Calculated properties

Zr2MnS4 (Fd-3m, cubic), spins alternating (001) planes | GGA-PBEsol | density of states within about 0.4 eV of the Fermi level: 0.525 states/eV per atom | largest spin moment on one atom: 3.556 μB | energy relative to the ferromagnetic start: 18.96 meV per Mn atom
V2GeO6 (C2/m), no spin | MS-B86bl (remark: doubtful: the average over energy may be far from the value at the Fermi level itself, and can even change the other way) | density of states within about 0.4 eV of the Fermi level: 0.600 states/eV per atom
Sr2Cu2O5 (Pbam), +2.4% uniaxial strain along [100], other dimensions held | GGA-PBEsol | density of states within about 0.4 eV of the Fermi level: 0.573 states/eV per atom | energy relative to the unstrained cell: 3.727 meV/atom | uniaxial stress, positive in tension: 3.940 GPa
AlGa3Sn4Te4 (Pm, monoclinic) | DFT-LDA | density of states within about 0.4 eV of the Fermi level: 0.126 states/eV per atom
W2Re2S5Te3 (P3m1, trigonal), +2% biaxial strain in the (0001) plane | HSE06+D3(BJ) | density of states within about 0.4 eV of the Fermi level: 0.305 states/eV per atom
HfGeSn2Se8 (P-1) | r2SCAN+D3(BJ) (remark: doubtful: the average over energy may be far from the value at the Fermi level itself, and can even change the other way) | density of states within about 0.4 eV of the Fermi level: 0.367 states/eV per atom
NbC (Immm, orthorhombic) | MS0 | density of states within about 0.4 eV of the Fermi level: 0.350 states/eV per atom
SrCaPd8Sn4 (I422, tetragonal), on the lattice of SrCaNi8Sn4 | r²SCAN | density of states within about 0.4 eV of the Fermi level: 0.341 states/eV per atom